{"formula": "Ru(0001) (clean surface)", "case": "surface Ru atom (bonded to 9 Ru, and to 2 O of the adsorbate; 0.1 Å above the adsorbate-free surface's top heavy atom) beside reacted O2 (split into 2 × O (on Ru)), areal coverage of 0.99 per square nanometer", "xc": "r²SCAN+rVV10", "remark": "other products may be lower", "shortest Ru–Ru bond [Å]": 2.61, "maximum bond distance r_max(Ru–Ru) [Å]": 2.84, "shortest Ru–O bond length to the adsorbate [Å]": 2.02, "maximum Ru–O bond distance to the adsorbate [Å]": 2.03}